Simulation summary

Task: estimate the r2SCAN result for an H atom (of a hydroxyl; nearest O at 0.982 and 1.92 Å; its O has Ga at 1.84 Å (which has 4 O), Zn at 2.00 Å (4 O)) at interstitial H (charge +1; as a hydroxyl; nearest metals Ga at 2.3 Å, Zn at 2.6 Å, Zn at 2.8 Å, Ga at 3.3 Å and In at 3.5 Å) in amorphous InGaZnO4 of low density (5.24 g/cm³) (remark: such values missed their lab check, which had only other elements; a learned potential made the glass).
Answer: quadrupole coupling C_Q of ²H 0.243 MHz and field-gradient asymmetry η 0.11